Computed values

C$_4$H$_6$ (No. 12), biaxial ε$_∥$ = -1.5%, (001) plane by r2SCAN (remark: doubtful) => electron effective mass 0.66 electron masses
nickel orthosilicate spinel, -1% [111] uniaxial strain by r2SCAN => electron effective mass 1.54 electron masses
Pb$_4$Bi$_4$Se$_5$Te$_5$ (No. 6) by r2SCAN => electron effective mass 0.23 electron masses
rubidium lead trichloride (No. 167), constrained to the RbPbBr$_3$ lattice by r2SCAN => electron effective mass 0.49 electron masses
CsK$_2$MnS$_4$ (No. 121) by r2SCAN (remark: doubtful) => electron effective mass 3.60 electron masses
Cs$_2$AuCuTe$_2$ (No. 12) by PBEsol => electron effective mass 0.30 electron masses
SrCF (No. 12), biaxial ε$_∥$ = -4.5%, (001) plane by r2SCAN => electron effective mass 0.86 electron masses
MgHgZn$_2$TeSe$_3$ (No. 8), biaxial ε$_∥$ = +3%, (001) plane by PBEsol => electron effective mass 0.08 electron masses
BaGa2Te4 (Cccm) by PBEsol => electron effective mass 0.22 electron masses
BaPb$_2$Te$_3$ (No. 164), +1% biaxial strain in (0001), no Poisson relaxation by GLLB-SC => electron effective mass 0.22 electron masses
K$_4$ThS$_4$ (No. 12) by PBEsol => electron effective mass 0.57 electron masses
CO (Pnma) by LDA => electron effective mass 1.73 electron masses